r2SCAN+rVV10 gives polar orthorhombic (Pca21) ZrO2 with Al on 6.25% of the cation sites and F on 3.12% of the anion sites (stress-free, Zr30Al2O62F2 SQS supercell, one configuration) a mean Bader charge of Al of 2.60 e, a mean Bader charge of Zr of 2.69 e, a mean Bader charge of O of -1.36 e and a mean Bader charge of F of -0.84 e.
PBE0-D3(BJ) predicts that the gas-phase reaction ZnMe2 + NH3 → ZnMe(NH2) + CH4 (remark: not checked against measurements) has a reaction enthalpy at 298 K of -34.1 kJ/mol and a reaction entropy at 298 K and 1 bar of 2 J/(mol K).
ωB97M-V/SMD//B3LYP-D4 predicts that the sixth transition state in the aqueous cleavage of the Ge-O bond of GeCl3-OGeH3 (a cluster model of GeO2) by H2O2 (keeping its O-O bond) (3 further explicit waters, etchant at 1 mol/L, associative path; at this point: H transfer) has a Ge-O Wiberg bond order (bond to the leaving group) of 0.39, an intrinsic atomic orbital charge on the central Ge of 1.27 e and an intrinsic atomic orbital charge on the leaving O of -0.75 e.
vdW-DF2 gives SiMe3(NMe2) adsorbed on bare cubic TaN(100), distorted (molecularly adsorbed at 0.65 per nm²) (remark: the same calculation in r2SCAN+rVV10 missed its lab check; the thin slab distorts; the surface is metastable, as it has a lower form; at best metastable, as a reacted form is lower in r2SCAN+rVV10) an adsorption energy (negative if bound) of -0.76 eV.